DFT results

Q: What does r²SCAN give for an O atom (bonded to 2 In and 1 Zn at 1.94 to 2.14 Å) in amorphous In-Zn oxide (In:Zn = 1:3) (defect-free, quenched sample 5) (remark: such values missed their lab check; a learned potential made the glass; the sign means little, as η is near 1)?
A: The ¹⁷O quadrupolar coupling constant C_Q is 3.80 MHz and the quadrupolar asymmetry is 0.91.

Task: estimate the PBEsol on rescaled r2SCAN geometries result for a free-standing 1.05 nm diameter [110] nanowire of HfN (space group Fm-3m) (24 atoms per repeat, as Hf12N12, in a competing nonmagnetic state) (remark: not checked against measurements; another spin state competes).
Answer: ballistic conductance per unit cross-sectional area along the wire at 300 K 0.654 ×10¹⁵ S/m²